Crystal  Case  Method  Remark  Bond length C-H [Å]  Bond length C-C [Å]  Height above the adsorbate-free surface's top heavy atom [Å]
α-cristobalite SiO2(101) with 4.9 Q³ silanols/nm²  C atom (in C6H17HfN2; bonded to 3 H and C; one of 2 alike) of the adsorbed product of the step O-Hf(NEtMe)3* + H2 → O-HfH(NEtMe)2* + HNEtMe (earlier: Hf(NEtMe)4 binds at O-H and loses NEtMe as HNEtMe), adsorbed at an areal density of 0.61/nm²  r2SCAN+rVV10  the product may have lower forms  1.09  1.52  1.7